Compound; Space group; Method; Result
Ba3SrO3; R3m; PBEsol; "shear modulus (VRH average) 11.14 GPa; Young's modulus (Voigt–Reuss–Hill average) 30.34 GPa; highest Γ-point phonon frequency of the simulation cell 346.1 cm⁻¹; ΔH_mix relative to Ba4O3 (P-43m) and Sr4O3 (P-43m) 6.192 meV atom⁻¹; Poisson's ratio (Voigt–Reuss–Hill average) 0.362; longitudinal wave speed cL in a polycrystal 3.411 km s⁻¹"
cubic Zr4Au4AlGa3; P-43m, #215; MACE-MPA-0 (machine-learned potential); "shear modulus (VRH average) 36.78 GPa; Young's modulus (Voigt–Reuss–Hill average) 99.13 GPa; elastic constant C11 152.1 GPa; elastic constant C12 86.78 GPa; elastic constant C44 39.82 GPa; Poisson's ratio (Voigt–Reuss–Hill average) 0.348"
tetragonal Co3Ni; I4/mmm, #139; SevenNet-l3i5 (machine-learned potential); "shear modulus (VRH average) 86.35 GPa; Young's modulus (Voigt–Reuss–Hill average) 225.0 GPa; elastic constant C11 239.6 GPa; elastic constant C12 176.6 GPa; elastic constant C13 154.4 GPa; elastic constant C33 264.1 GPa"
monoclinic In7GaTe4Se4; Pm, #6; PET-MAD-S 1.6+D3(BJ) (machine-learned potential); "shear modulus (VRH average) 14.57 GPa; Young's modulus (Voigt–Reuss–Hill average) 36.95 GPa; Poisson's ratio (Voigt–Reuss–Hill average) 0.268"
monoclinic InAlTe2S; Cm, #8; MACE-MPA-0+D3(BJ) (machine-learned potential); "shear modulus (VRH average) 12.63 GPa; Young's modulus (Voigt–Reuss–Hill average) 32.44 GPa; highest Γ-point phonon frequency of the simulation cell 406.5 cm⁻¹; ΔH_mix relative to InAlS3 (Cmc21) and InAlTe3 (Cmc21) 41.95 meV atom⁻¹; Poisson's ratio (Voigt–Reuss–Hill average) 0.284"
orthorhombic LaPt2Si2; Fmmm, #69; SevenNet-l3i5 (machine-learned potential); "shear modulus (VRH average) 35.80 GPa; Young's modulus (Voigt–Reuss–Hill average) 98.47 GPa; elastic constant C11 181.6 GPa; elastic constant C12 80.89 GPa; elastic constant C13 120.1 GPa; elastic constant C33 197.7 GPa"
tetragonal FeCo2Ni; P4mm, #99; PET-OMat-S (machine-learned potential); "shear modulus (VRH average) 80.25 GPa; Young's modulus (Voigt–Reuss–Hill average) 207.2 GPa; elastic constant C11 315.2 GPa; elastic constant C12 41.83 GPa; elastic constant C13 130.7 GPa; elastic constant C33 249.5 GPa"
orthorhombic MgVO3; Cmcm, #63; SevenNet-0 (machine-learned potential); "shear modulus (VRH average) 24.90 GPa; Young's modulus (Voigt–Reuss–Hill average) 68.99 GPa; Poisson's ratio (Voigt–Reuss–Hill average) 0.386"
rhombohedral LaY2Fe9; R-3m, #166; MACE-MPA-0 (machine-learned potential); "shear modulus (VRH average) 48.03 GPa; Young's modulus (Voigt–Reuss–Hill average) 125.5 GPa; elastic constant C11 160.8 GPa; elastic constant C12 71.08 GPa; elastic constant C13 80.03 GPa; elastic constant C33 193.5 GPa"
cubic Rb2NaYCl6; Fm-3m, #225; SevenNet-0 (machine-learned potential); "shear modulus (VRH average) 8.61 GPa; Young's modulus (Voigt–Reuss–Hill average) 22.37 GPa; elastic constant C11 35.31 GPa; elastic constant C12 10.14 GPa; elastic constant C44 6.65 GPa; Poisson's ratio (Voigt–Reuss–Hill average) 0.299"
In4AlN5; Cm; PET-MAD-S 1.6 (machine-learned potential); "shear modulus (VRH average) 66.25 GPa; Young's modulus (Voigt–Reuss–Hill average) 173.1 GPa; Poisson's ratio (Voigt–Reuss–Hill average) 0.306; empirically predicted hardness HV 10.00 GPa; longitudinal wave speed cL in a polycrystal 6.081 km s⁻¹; vt (polycrystal) 3.214 km s⁻¹"
orthorhombic NaLiAg4Cl6; Cmmm, #65; r2SCAN; "shear modulus (VRH average) 10.05 GPa; Young's modulus (Voigt–Reuss–Hill average) 28.02 GPa; ΔH_mix relative to NaAg2Cl3 (I4/mmm) and LiAg2Cl3 (I4/mmm) 0.982 meV atom⁻¹; Poisson's ratio (Voigt–Reuss–Hill average) 0.394; longitudinal wave speed cL in a polycrystal 3.592 km s⁻¹; vt (polycrystal) 1.501 km s⁻¹"